Simulation summary

- Sc4SnN2S in P-6m2, No. 187, neutral N antisite on the S site, vs. pure elements, 32 atoms/cell: DFT-HSE06 (remark: doubtful: it includes the strain energy of another functional's geometry) E_form 1.7 eV
- WPd2 in Immm, neutral W vacancy, 27-atom cell, Pd-rich: PET-OMat-S (machine-learned potential) E_form 1.4 eV
- AlB2N3 in Pm, No. 6, neutral N vacancy defect (site 2 of 6), vs. pure elements, 48 atoms/cell: DFT-PBEsol E_form 5.3 eV
- Mn3Zn2Ga2 in C2/m, neutral Ga vacancy, 28-atom cell, from the pure elements: SevenNet-0 (machine-learned potential) (remark: doubtful: it relaxed to a cell whose proportions differ from the given one's by over 8%) E_form 1.5 eV
- SrCo4O8 in R-3m, No. 166, neutral Co interstitial, vs. pure elements, 26 atoms/cell: AM05 (remark: doubtful: it includes the strain energy of another functional's geometry) E_form 1.4 eV
- Zr4IrGa in I422, No. 97, neutral Ga vacancy defect, vs. pure elements, 24 atoms/cell: DFT-r2SCAN E_form 2.7 eV
- Zr4Zn3Al in P4/mmm, No. 123, neutral Al antisite on the Zn site (site 1 of 2), vs. pure elements, 32 atoms/cell: optB88-vdW (remark: doubtful: it includes the strain energy of another functional's geometry) E_form -0.3 eV
- Sr2Pt3AgSn4 in P-4m2, neutral Sn vacancy (site 3 of 3), 30-atom cell, from the pure elements: DFT-PBEsol E_form 1.8 eV
- HfVMo14 in Cmmm, neutral Mo vacancy (site 6 of 6), 32-atom cell, from the pure elements: r²SCAN+D3(BJ)-ATM E_form 3.4 eV
- ordered W1.5Mo1.5Pt in P-4m2, No. 115, neutral Pt vacancy defect (next to 4 Mo and 8 W), vs. pure elements, 32 atoms/cell: PET-OMAD-S (machine-learned potential) E_form 4.1 eV
- Cu5Si (pentacopper silicide) in P-62m, No. 189, neutral Si vacancy defect, 36-site supercell, μ_Si at the Si-rich limit: vdW-DF2 (remark: doubtful: it includes the strain energy of another functional's geometry) E_form -0.6 eV
- ordered In0.625Al0.375As in P222, No. 16, neutral Al antisite on the In site (site 4 of 4), vs. pure elements, 32 atoms/cell: r²SCAN+D3(BJ) E_form -0.4 eV
- Y2TaPd9 in P4/mmm, No. 123, neutral Pd vacancy defect (site 4 of 4), vs. pure elements, 24 atoms/cell: MACE-MPA-0 (machine-learned potential) E_form 2.0 eV
- Ga2B5P6Sb in R3m, neutral Ga vacancy (4-fold site), 42-atom cell, from the pure elements: optPBE-vdW (remark: doubtful: it includes the strain energy of another functional's geometry) E_form 1.2 eV
- Ca3InO in Pm-3m, No. 221, neutral In vacancy defect, vs. pure elements, 35 atoms/cell: DFT-r2SCAN E_form 1.9 eV
- Sc3Cu6Ga5 in C2/m, No. 12, neutral Sc vacancy defect (12-fold site), vs. pure elements, 28 atoms/cell: r²SCAN+SOC (remark: doubtful: it includes the strain energy of another functional's geometry) E_form 2.9 eV
- double perovskite LiLa2MoO6, neutral La vacancy defect, vs. pure elements, 40 atoms/cell: DFT-PBEsol E_form 4.7 eV
- Cs2AcLaS4 in P2/m, neutral La-on-Ac antisite, 32-atom cell, from the pure elements: DFT-PBEsol E_form -0.1 eV
- CsClF2 in R-3m, No. 166, neutral Cl vacancy defect, vs. pure elements, 32 atoms/cell: WC (remark: doubtful: it includes the strain energy of another functional's geometry) E_form 2.0 eV
- Ti5In2Sb in I4/mmm, No. 139, neutral Sb vacancy defect, vs. pure elements, 32 atoms/cell: DFT-r2SCAN E_form 5.2 eV
- ordered Hf0.5Ti0.5SSe in P2/m, No. 10, neutral Se antisite on the S site, vs. pure elements, 24 atoms/cell: DFT (LDA) (remark: doubtful: it includes the strain energy of another functional's geometry) E_form 0.6 eV
- MnPt3O8, neutral Pt vacancy defect in a sheet, vs. pure elements, 36 atoms/cell: DFT-PBEsol (remark: not the ground state) E_form 2.9 eV
- Sn3GeSi2 in Cm, No. 8, neutral Sn vacancy defect (site 3 of 6), vs. pure elements, 36 atoms/cell: PET-OMat-S (machine-learned potential) E_form 1.7 eV
- Ta2NbMoCo12 in C2, No. 5, neutral Co vacancy defect (site 1 of 6), vs. pure elements, 32 atoms/cell: MACE-MPA-0 (machine-learned potential) E_form 1.7 eV